Compound  Symmetry  Method  Shear modulus (Hill average) [GPa]  Young's modulus (Hill average) [GPa]  Elastic constant C11 [GPa]  Elastic constant C12 [GPa]  Elastic constant C13 [GPa]  Elastic constant C33 [GPa]
rhombohedral CrB3  No. 166  PBEsol  178.9  438.7  576.0  162.2  193.4  283.4